First-principles data

crystal  symmetry  system  theory  remark  result
hexagonal manganese carbodiimide  P6_3/mmc, hexagonal  lattice parameters set to CoCN2 values  DFT (r2SCAN)  -  elastic constant C44 -48.92 GPa; largest spin moment on one atom 3.855 μB
trigonal Na2SrSe2  P-3m1, trigonal  -  MACE-MPA-0+D3(BJ) (machine-learned potential)  -  elastic constant C44 23.84 GPa; Poisson's ratio (Hill average) 0.255; longitudinal speed of sound in a polycrystal 4.224 km/s; transverse speed of sound in a polycrystal 2.424 km/s; elastic Debye temperature 267.3 K
TiMnIrGe  F-43m  -  DFT (r2SCAN)  -  elastic constant C44 118.7 GPa; Poisson's ratio (Hill average) 0.288; longitudinal speed of sound in a polycrystal 5.878 km/s; transverse speed of sound in a polycrystal 3.206 km/s; elastic Debye temperature 449.4 K
Ca4ZnPb2  R-3m  on the lattice of Ca4HgPb2  N12  -  elastic constant C44 17.68 GPa; Poisson's ratio (Hill average) 0.218; longitudinal speed of sound in a polycrystal 3.318 km/s; transverse speed of sound in a polycrystal 1.992 km/s; elastic Debye temperature 207.2 K
rhombohedral MgHg3S2Se2  R3m, rhombohedral  -  MACE-MPA-0 (machine-learned potential)  -  elastic constant C44 12.69 GPa; Poisson's ratio (Hill average) 0.351; longitudinal speed of sound in a polycrystal 3.192 km/s; transverse speed of sound in a polycrystal 1.531 km/s; elastic Debye temperature 168.7 K
tetragonal Fe7Pd  I4/mmm, tetragonal  -  SevenNet-0 (machine-learned potential)  -  elastic constant C44 53.83 GPa; Poisson's ratio (Hill average) 0.399; longitudinal speed of sound in a polycrystal 5.007 km/s; transverse speed of sound in a polycrystal 2.050 km/s; elastic Debye temperature 298.8 K
rhombohedral Rh4CuAl3  R-3m, rhombohedral  -  PET-MAD-S 1.6 (machine-learned potential)  -  elastic constant C44 98.29 GPa; Poisson's ratio (Hill average) 0.270; longitudinal speed of sound in a polycrystal 6.078 km/s; transverse speed of sound in a polycrystal 3.412 km/s; elastic Debye temperature 479.1 K
tetragonal ScIn2AlN4  I4/mmm, tetragonal  -  MACE-MPA-0 (machine-learned potential)  -  elastic constant C44 138.6 GPa; Poisson's ratio (Hill average) 0.267; longitudinal speed of sound in a polycrystal 7.357 km/s; transverse speed of sound in a polycrystal 4.149 km/s; elastic Debye temperature 606.5 K
tetragonal Mg2HfGa  P4/mmm, tetragonal  -  MACE-MPA-0 (machine-learned potential)  -  elastic constant C44 65.31 GPa; Poisson's ratio (Hill average) 0.212; longitudinal speed of sound in a polycrystal 4.503 km/s; transverse speed of sound in a polycrystal 2.722 km/s; elastic Debye temperature 332.8 K
trigonal PdPtAu7  P-31m, trigonal  -  EAM (force field)  -  elastic constant C44 25.97 GPa; Poisson's ratio (Hill average) 0.417; longitudinal speed of sound in a polycrystal 3.355 km/s; transverse speed of sound in a polycrystal 1.264 km/s; elastic Debye temperature 167.8 K
hexagonal Mo4GaGeC2  P-6m2, hexagonal  -  MACE-MPA-0 (machine-learned potential)  -  elastic constant C44 78.58 GPa; Poisson's ratio (Hill average) 0.329; longitudinal speed of sound in a polycrystal 5.709 km/s; transverse speed of sound in a polycrystal 2.881 km/s; elastic Debye temperature 407.9 K
CrPt4AuP  P4/mmm  -  PET-OMat-S (machine-learned potential)  -  elastic constant C44 38.06 GPa; Poisson's ratio (Hill average) 0.358; longitudinal speed of sound in a polycrystal 3.915 km/s; transverse speed of sound in a polycrystal 1.840 km/s; elastic Debye temperature 246.1 K
tetragonal Ca2FeNi3P4  P-4m2, tetragonal  -  PET-OMat-S (machine-learned potential)  not the ground state  elastic constant C44 69.76 GPa; Poisson's ratio (Hill average) 0.281; longitudinal speed of sound in a polycrystal 6.153 km/s; transverse speed of sound in a polycrystal 3.398 km/s; elastic Debye temperature 461.9 K
Ti4TaAl5  P4/mmm  -  MACE-MPA-0 (machine-learned potential)  -  elastic constant C44 113.3 GPa; Poisson's ratio (Hill average) 0.280; longitudinal speed of sound in a polycrystal 6.661 km/s; transverse speed of sound in a polycrystal 3.683 km/s; elastic Debye temperature 482.2 K
LaYAl2  P4/mmm  -  PET-OMat-S (machine-learned potential)  -  elastic constant C44 54.99 GPa; Poisson's ratio (Hill average) 0.268
SiGe  I-4  on the lattice of SiSn  GFN1-xTB (tight binding)  -  elastic constant C44 28.59 GPa; Poisson's ratio (Hill average) 0.244; longitudinal speed of sound in a polycrystal 5.165 km/s; transverse speed of sound in a polycrystal 3.006 km/s; elastic Debye temperature 331.9 K
rhombohedral potassium niobate  R3m, rhombohedral  -  MACE-MPA-0 (machine-learned potential)  -  elastic constant C44 25.81 GPa; Poisson's ratio (Hill average) 0.361; longitudinal speed of sound in a polycrystal 5.545 km/s; transverse speed of sound in a polycrystal 2.583 km/s; elastic Debye temperature 361.7 K
trigonal MgYRh2Si2  P-3m1, trigonal  -  MACE-MPA-0 (machine-learned potential)  -  elastic constant C44 52.70 GPa; Poisson's ratio (Hill average) 0.275; longitudinal speed of sound in a polycrystal 5.655 km/s; transverse speed of sound in a polycrystal 3.152 km/s; elastic Debye temperature 405.9 K
rhombohedral BeCd6Se5Te2  R3m, rhombohedral  -  PET-MAD-S 1.6 (machine-learned potential)  -  elastic constant C44 14.36 GPa; Poisson's ratio (Hill average) 0.344; longitudinal speed of sound in a polycrystal 3.526 km/s; transverse speed of sound in a polycrystal 1.718 km/s; elastic Debye temperature 187.4 K
tetragonal PdZnIn4  P4/mmm, tetragonal  -  PET-OMat-S (machine-learned potential)  -  elastic constant C44 21.33 GPa; Poisson's ratio (Hill average) 0.318; longitudinal speed of sound in a polycrystal 3.114 km/s; transverse speed of sound in a polycrystal 1.608 km/s; elastic Debye temperature 187.0 K
tetragonal Hf2OsPdP2  P-4m2, tetragonal  -  PET-OMat-S (machine-learned potential)  -  elastic constant C44 61.77 GPa; Poisson's ratio (Hill average) 0.354; longitudinal speed of sound in a polycrystal 4.553 km/s; transverse speed of sound in a polycrystal 2.164 km/s; elastic Debye temperature 275.8 K
rhombohedral Ga7AlP4Bi4  R3m, rhombohedral  -  SevenNet-l3i5 (machine-learned potential)  -  elastic constant C44 20.28 GPa; Poisson's ratio (Hill average) 0.324; longitudinal speed of sound in a polycrystal 3.658 km/s; transverse speed of sound in a polycrystal 1.865 km/s; elastic Debye temperature 209.3 K
tetragonal VCu6In  P4/mmm, tetragonal  lattice parameters set to VPd6In values  MACE-MPA-0 (machine-learned potential)  -  elastic constant C44 29.10 GPa; Poisson's ratio (Hill average) 0.270; longitudinal speed of sound in a polycrystal 3.264 km/s; transverse speed of sound in a polycrystal 1.833 km/s; elastic Debye temperature 242.5 K
rhombohedral SrCaS2O8  R-3, rhombohedral  -  SevenNet-l3i5 (machine-learned potential)  -  elastic constant C44 29.72 GPa; Poisson's ratio (Hill average) 0.304; longitudinal speed of sound in a polycrystal 4.799 km/s; transverse speed of sound in a polycrystal 2.548 km/s; elastic Debye temperature 356.6 K